Computed values

- polar orthorhombic hafnium(IV) oxide (Pca21), tantalum-lanthanum pair (Ta_{Hf}–La_{Hf}), charge +1, spin 1/2, about C1 symmetry, nucleus: O with 1 O at 2.07 Å, 2 Hf at 2.08 to 2.09 Å and 1 La at 2.31 Å, with the most spin: HSE06 (remark: a lower, rearranged state exists; the electron may be partly the host's own) smallest-magnitude principal value of the ¹⁷O hyperfine tensor 25.5 MHz, ¹⁷O A-tensor eigenvalue of intermediate magnitude 26.5 MHz, largest-magnitude principal value of the ¹⁷O hyperfine tensor -231 MHz, core correction A1c to the ¹⁷O Fermi-contact hyperfine coupling 73.6 MHz
- monoclinic ZrO2 (P21/c), Pd on Zr's site, charge -3, spin 1/2, about C1 symmetry, nucleus: O with 3 Zr at 2.06 to 2.20 Å and 1 Pd at 2.12 Å, 2.12 Å from the atom with the most spin: HSE06 smallest-magnitude principal value of the ¹⁷O hyperfine tensor -29.1 MHz, ¹⁷O A-tensor eigenvalue of intermediate magnitude -29.5 MHz, largest-magnitude principal value of the ¹⁷O hyperfine tensor -46.5 MHz, core correction A1c to the ¹⁷O Fermi-contact hyperfine coupling 3.75 MHz
- corundum (aluminum(III) oxide), ruthenium-for-aluminum substitution (Ru_{Al}), charge +1, spin 1, about C1 symmetry, nucleus: O with 3 Al at 1.85 to 2.00 Å and 1 Ru at 1.96 Å, 1.96 Å from the atom with the most spin: HSE06 smallest-magnitude principal value of the ¹⁷O hyperfine tensor 2.12 MHz, ¹⁷O A-tensor eigenvalue of intermediate magnitude 3.32 MHz, largest-magnitude principal value of the ¹⁷O hyperfine tensor -16.4 MHz, core correction A1c to the ¹⁷O Fermi-contact hyperfine coupling 3.84 MHz
- HfZrO4 (hafnium zirconate) (Pc), yttrium-nitrogen pair (Y_{Hf}–N_{O}), polar orthorhombic phase, Hf and Zr in alternate (001) planes, charge +3, spin 1/2, on the O site with 2 Hf and 1 Zr at a mean 2.11 Å, about C1 symmetry, nucleus: O with 1 N at 1.35 Å, 1 Hf at 2.23 Å, 1 Zr at 2.34 Å and 1 Y at 2.45 Å, 1.35 Å from the atom with the most spin: HSE06 smallest-magnitude principal value of the ¹⁷O hyperfine tensor 5.22 MHz, ¹⁷O A-tensor eigenvalue of intermediate magnitude 7.85 MHz, largest-magnitude principal value of the ¹⁷O hyperfine tensor -65.4 MHz, core correction A1c to the ¹⁷O Fermi-contact hyperfine coupling 17.5 MHz